Computed values

Compound, Space group, Method, Elastic constant C33 [GPa], Elastic constant C44 [GPa], Poisson's ratio (Hill average), Longitudinal speed of sound in a polycrystal [km/s], Transverse speed of sound in a polycrystal [km/s], Elastic Debye temperature [K]
BaIrRh₂In₄, "R3̄m, No. 166", PBEsol, 88.36, 39.35, 0.270, 3.758, 2.110, 249.4